DFT results

r2SCAN+rVV10 shifted to the HSE06 gap predicts that BrCdHS (P6₃mc) has a n(0) of 2.03, an optical dielectric constant of 4.13, a real part of the complex refractive index at 589 nm of 2.10, a Δn (long-wavelength limit) of 0.057, a refractive-index anisotropy at 589 nm of 0.073 and an Abbe's number of 23.
r2SCAN+rVV10 predicts that O₇PuSTe (P2₁/c) has a saturation magnetic polarisation Js of 0.36 T.